DFT results

| Crystal | Symmetry | System | experiment | Method | Remark | Result |
|---|---|---|---|---|---|---|
| LaGaO$_3$ (lanthanum gallium oxide) | Imma | - | - | PBE+D3 | - | heat of formation -2.78 eV per atom |
| beta-Si3N4 | P63/m | (0001) surface, 5.8 Å film | bulk Si3N4 (amorphous): band gap 5.0 eV (approximate value) | PBE+D3(BJ) | - | calculated band-gap energy 2.34 eV |
| luzonite-type Al$_{0.25}$Ga$_{0.75}$As | - | - | - | GGA-PBE | - | heat of formation -0.38 eV per atom |
| ordered Sc$_{0.5}$Al$_{0.5}$N | R3m | neutral $\mathrm{Al_{i}}$, simulation box of 28 atoms | - | r²SCAN | doubtful: the moment doesn't fit the electron count, so bands are partly filled on this k-mesh | net spin magnetization integrated over the cell 1.946 μ_B; largest local magnetic moment (spin contribution) 0.216 μ_B |
| MoReS$_2$Te$_2$ | Imm2 | $\mathrm{Sb_{S}}$ (next to 2 Mo and 1 Re), 6.25% Sb substitution | - | GGA-PBEsol | - | density of electronic states g(E) within roughly 0.4 eV on either side of the Fermi level 0.417 states/eV per atom |
| CaLiAs (calcium lithium arsenide) | P$\bar{6}$2m | (10$\bar{1}$0) face, slab thickness = 18.6 Å | - | HSE06@PBE | - | electron affinity χ 1.89 eV |
| PbCdTe$_2$ (lead cadmium telluride) | R$\bar{3}$m | (11$\bar{2}$0) face, slab thickness = 8.8 Å | - | DFT-LDA | - | valence band maximum below the vacuum level 4.93 eV |
| AlNbN2Br2 | Pm | - | - | HSE06@PBE | - | calculated min. direct gap 3.271 eV |